Simulation summary

[rev-vdW-DF2] Si-terminated Mo3Si(110) with one Mo atom 1.5 Å below the surface replaced by H, H sits at the side of the vacancy, whose formation is included: height of H relative to the top atomic plane of the clean surface = -0.37 angstrom, Δr(H) relative to the lattice site = 1.66 angstrom, minimum H–Mo interatomic distance = 1.86 angstrom, net charge on hydrogen (Bader partitioning) = -0.34 e, maximum displacement of the host atoms = 0.19 angstrom